{"formula": "CsPrZnTe3", "sg": "Cmcm", "xc": "r2SCAN+rVV10 shifted to the HSE06 gap", "index of refraction along a at a wavelength of 589 nm": 3.08, "refractive index nb at 589 nm": 2.66, "nc(589 nm)": 2.93}
{"formula": "GeV2S4", "sg": "C2/m", "xc": "HSE06", "calculated band-gap energy [eV]": 0.00}
{"formula": "ScAl2Ge", "sg": "I4/mmm", "xc": "r2SCAN", "optical absorption per unit volume of a small spherical particle in water between 400 and 700 nm [μm²/μm³]": 9.2, "optical absorption per unit volume of a small spherical particle in water between 700 and 1350 nm [μm²/μm³]": 4.1}
{"formula": "Ni2Pt", "sg": "Cmcm", "xc": "r2SCAN", "D(EF) [per eV per atom]": 1.10}
{"formula": "KNa2POS3", "sg": "Cm", "xc": "r2SCAN", "mean atomic volume [Å^3/atom]": 22.0}
{"formula": "Ba2MnUO6", "sg": "Fm-3m", "xc": "r2SCAN+U", "number of electrons in occupied 5p states per Ba atom": 5.9, "VBM-referenced center of mass of the occupied Ba 5p partial DOS [eV]": -12.43, "number of electrons in occupied 3d states per Mn atom": 5.1, "VBM-referenced center of mass of the occupied Mn 3d partial DOS [eV]": -2.55, "number of electrons in occupied 6d states per U atom": 1.7, "VBM-referenced center of mass of the occupied U 6d partial DOS [eV]": -4.40}
{"formula": "Sc3AgN", "sg": "Imma", "xc": "r2SCAN", "unscreened Drude plasma energy [eV]": 2.50, "minimum unscreened ħω_p over polarizations [eV]": 2.28, "first (lowest) plasmon energy [eV]": 12.42, "solar absorptivity of the opaque material [%]": 56, "daylight transmission at 10 nm thickness [%]": 35, "width of the hyperbolic frequency range [eV]": 0.00}
{"formula": "Mg14NiSn", "sg": "P-6m2", "xc": "r2SCAN", "E_f [eV/atom]": 0.00}
{"formula": "UAu2Si2", "sg": "P4/nmm", "xc": "r2SCAN", "mean atoms-in-molecules (AIM) basin volume for U [Å^3]": 21.8, "mean atoms-in-molecules (AIM) basin volume for Au [Å^3]": 22.6, "mean atoms-in-molecules (AIM) basin volume for Si [Å^3]": 14.0}
{"formula": "Sr11Ru4O24", "sg": "I41/a", "xc": "r2SCAN shifted to the HSE06 gap", "calculated offset of the absorption onset above the band gap [eV]": 0.07, "threshold energy for direct absorption of 10 per micrometer [eV]": 1.40, "α_dir(589 nm) [per μm]": 4.8, "ideal solar cell efficiency η (thickness L = 0.5 μm, direct absorption) [%]": 30.5}
{"formula": "V12Fe3Co", "sg": "Pmmm", "xc": "r2SCAN", "Vzz(Co) [×10²¹ V/m²]": 0.22, "electric field gradient asymmetry η at the cobalt nucleus": 0.85, "absolute value of the nuclear quadrupole coupling constant of cobalt [MHz]": 2.24, "highest nuclear quadrupole resonance frequency of cobalt [MHz]": 0.444}
{"formula": "LuBr3", "sg": "C2/m", "xc": "r2SCAN with spin–orbit coupling", "valence-band spin-splitting energy [meV]": 0.00, "linear spin-splitting coefficient for holes [eV Å]": 0.00, "spin splitting ΔCB [meV]": 0.00, "SOC-induced spin-splitting parameter α (conduction band) [eV Å]": 0.00}
{"formula": "Ho2OsB6", "sg": "Pbam", "xc": "r2SCAN", "unscreened Drude plasma energy [eV]": 1.71, "minimum unscreened ħω_p over polarizations [eV]": 1.26, "first (lowest) plasmon energy [eV]": 20.50, "solar absorptivity of the opaque material [%]": 56, "daylight transmission at 10 nm thickness [%]": 27, "width of the hyperbolic frequency range [eV]": 0.00}
{"formula": "Ba2CuMgV2F14", "sg": "C2/c", "xc": "r2SCAN+U", "number of electrons in occupied 5p states per Ba atom": 6.0, "VBM-referenced center of mass of the occupied Ba 5p partial DOS [eV]": -11.42, "number of electrons in occupied 3d states per Cu atom": 9.2, "VBM-referenced center of mass of the occupied Cu 3d partial DOS [eV]": -2.42, "number of electrons in occupied 3d states per V atom": 2.9, "VBM-referenced center of mass of the occupied V 3d partial DOS [eV]": -2.41}
{"formula": "Ni4PtIn", "sg": "F-43m", "xc": "r2SCAN", "interband ε2 at 3 eV": 10, "interband ε2 at 5 eV": 5.4}
{"formula": "Cu2Ag2Au7", "sg": "Imm2", "xc": "r2SCAN", "E_f [eV/atom]": 0.02}
{"formula": "La2FeSn2", "sg": "C2/m", "xc": "r2SCAN", "mean Bader charge on lanthanum atoms [e]": 1.31, "mean Bader charge on iron atoms [e]": -0.16, "mean Bader charge on tin atoms [e]": -1.23}
{"formula": "Cs4Zn2PbSn", "sg": "Amm2", "xc": "r2SCAN", "mean atomic volume [Å^3/atom]": 44.7}
{"formula": "CrAmO3", "sg": "Pnma", "xc": "r2SCAN+U", "Vzz(Cr) [×10²¹ V/m²]": -0.41, "electric field gradient asymmetry η at the chromium nucleus": 0.84, "absolute value of the nuclear quadrupole coupling constant of chromium [MHz]": 1.48, "highest nuclear quadrupole resonance frequency of chromium [MHz]": 0.823}
{"formula": "Gd2TeS2", "sg": "P-3m1", "xc": "r2SCAN+rVV10", "Vzz(Gd) [×10²¹ V/m²]": 4.73, "electric field gradient asymmetry η at the gadolinium nucleus": 0.01, "absolute value of the nuclear quadrupole coupling constant of gadolinium [MHz]": 145, "highest nuclear quadrupole resonance frequency of gadolinium [MHz]": 72.7, "Vzz(Te) [×10²¹ V/m²]": -1.36, "electric field gradient asymmetry η at the tellurium nucleus": 0.02}
{"formula": "C12H34Cl6O14Tb2", "sg": "P-1", "xc": "r2SCAN+rVV10", "mean atoms-in-molecules (AIM) basin volume for Tb [Å^3]": 13.9, "mean atoms-in-molecules (AIM) basin volume for H [Å^3]": 4.2, "mean atoms-in-molecules (AIM) basin volume for C [Å^3]": 6.8, "mean atoms-in-molecules (AIM) basin volume for O [Å^3]": 14.2, "mean atoms-in-molecules (AIM) basin volume for Cl [Å^3]": 31.4}
{"formula": "LaRh2AsP", "sg": "P4/nmm", "xc": "r2SCAN", "plasma energy ħω_p [eV]": 3.27, "Fermi velocity vF (rms) [×10⁵ m/s]": 3.91, "resistivity–mean free path product (ρλ) [×10⁻¹⁶ Ω m²]": 19.9, "minimum plasma frequency [eV]": 2.17, "max. plasma freq. [eV]": 3.70, "ρλ product along the best axis [×10⁻¹⁶ Ω m²]": 16.0}
{"formula": "Pt12InSb3", "sg": "Fmm2", "xc": "r2SCAN", "number of electrons in occupied 5d states per Pt atom": 9.0, "DOS-weighted average of E − EF over occupied Pt 5d states [eV]": -3.51, "number of electrons in occupied 5s states per In atom": 1.2, "DOS-weighted average of E − EF over occupied In 5s states [eV]": -6.80, "number of electrons in occupied 5p states per In atom": 2.0, "DOS-weighted average of E − EF over occupied In 5p states [eV]": -5.10}
{"formula": "TlSnVCl6", "sg": "P312", "xc": "r2SCAN+U+rVV10", "electron DOS effective mass [m0]": 3.7, "conduction band effective density of states Nc at room temperature [cm^-3]": 1.8e+20, "energy difference from the first conduction band to the next with the same spin [eV]": 1.42, "absolute energy difference between the majority- and minority-spin conduction band edges [eV]": 1.49, "hole mass [m0]": 2.1, "effective hole mass for density of states calculations [m0]": 2.1}
{"formula": "Ca2TaPt3Si4", "sg": "P-4m2", "xc": "r2SCAN", "bulk modulus K [GPa]": 135}
{"formula": "YHf2Cu4Si4", "sg": "Immm", "xc": "r2SCAN", "mean atomic volume [Å^3/atom]": 15.2}
{"formula": "K3NdDy2Se6", "sg": "C2/m", "xc": "r2SCAN+rVV10", "a-axis electron effective mass [m0]": 0.46, "electron effective mass along the b axis [m0]": 0.46, "effective electron mass along c* [m0]": 0.72}
{"formula": "Fe4O5F3", "sg": "P1", "xc": "HSE06", "calculated band-gap energy [eV]": 1.40}
{"formula": "SrPt2SnBi", "sg": "P21/m", "xc": "r2SCAN+rVV10", "plasma energy ħω_p [eV]": 3.78, "Fermi velocity vF (rms) [×10⁵ m/s]": 5.35, "resistivity–mean free path product (ρλ) [×10⁻¹⁶ Ω m²]": 20.3, "minimum plasma frequency [eV]": 2.53, "max. plasma freq. [eV]": 4.43, "ρλ product along the best axis [×10⁻¹⁶ Ω m²]": 14.5}
{"formula": "PtGeSb", "sg": "P21/c", "xc": "r2SCAN", "reflectance dip wavelength [nm]": 660, "reflectivity at the bottom of the spectral dip [%]": 50}
{"formula": "Ca2LaGeN", "sg": "P4/mmm", "xc": "r2SCAN", "remark": "metallic, and in good metals electrons carry most of the heat", "K/G": 1.27, "longitudinal sound velocity [km/s]": 5.71, "transverse sound velocity [km/s]": 3.54, "mean acoustic wave velocity [km/s]": 3.90, "Debye temperature [K]": 408, "theoretical minimum κL [W m-1 K-1]": 0.88}
{"formula": "BiV5O10", "sg": "C2/m", "xc": "r2SCAN+U", "electron effective mass at 3° from the normal to the bc plane [m0]": 1.8, "electron m* at 3° relative to the c axis [m0]": 3.4, "electron effective mass along the b axis [m0]": 15}